Computed values

HfRhSn (P6̄2m, No. 189), structure optimized with r2SCAN
functional: HSE06 + Boltzmann transport with a constant relaxation time
remark: the same calculation in r2SCAN missed its lab check on Hall coefficients for a constant mean free path; so anisotropic that a polycrystal's value can lie far from the mean; numerically unsure, as it hardly conducts in one direction
295 K ordinary Hall coeff. (low field, B along a, − for electrons, + for holes): 5.23 ×10⁻¹⁰ m³/C
low-field ordinary Hall coeff. (295 K, B ∥ c, n-type negative): -15.1 ×10⁻¹⁰ m³/C
direction-averaged ordinary low-field Hall coefficient RH at 295 K (negative for electrons): -1.54 ×10⁻¹⁰ m³/C

PTi₂ (P6̄2m, No. 189), structure optimized with r2SCAN
functional: PBEsol + Boltzmann transport with a constant mean free path
remark: the same calculation in r2SCAN missed its lab check
295 K ordinary Hall coeff. (low field, B along a, − for electrons, + for holes): -2.93 ×10⁻¹⁰ m³/C
low-field ordinary Hall coeff. (295 K, B ∥ c, n-type negative): -4.25 ×10⁻¹⁰ m³/C
direction-averaged ordinary low-field Hall coefficient RH at 295 K (negative for electrons): -3.37 ×10⁻¹⁰ m³/C

CaPd₂Si₂ (I4/mmm, No. 139), structure optimized with r2SCAN
functional: PBEsol + Boltzmann transport with a constant mean free path
remark: the same calculation in r2SCAN missed its lab check; a component's sign depends on the scattering that is assumed
295 K ordinary Hall coeff. (low field, B along a, − for electrons, + for holes): 0.299 ×10⁻¹⁰ m³/C
low-field ordinary Hall coeff. (295 K, B ∥ c, n-type negative): 0.669 ×10⁻¹⁰ m³/C
direction-averaged ordinary low-field Hall coefficient RH at 295 K (negative for electrons): 0.423 ×10⁻¹⁰ m³/C

Ca5Ir (Pnma), r2SCAN structure, axes c < a < b
functional: r2SCAN+SOC + Boltzmann transport with a constant relaxation time
remark: the same calculation in r2SCAN missed its lab check on Hall coefficients for a constant mean free path
295 K ordinary Hall coeff. (low field, B along a, − for electrons, + for holes): -11.1 ×10⁻¹⁰ m³/C
weak-field ordinary Hall coefficient at 295 K with the magnetic field along the b axis: -2.60 ×10⁻¹⁰ m³/C
low-field ordinary Hall coeff. (295 K, B ∥ c, n-type negative): -7.17 ×10⁻¹⁰ m³/C
direction-averaged ordinary low-field Hall coefficient RH at 295 K (negative for electrons): -6.97 ×10⁻¹⁰ m³/C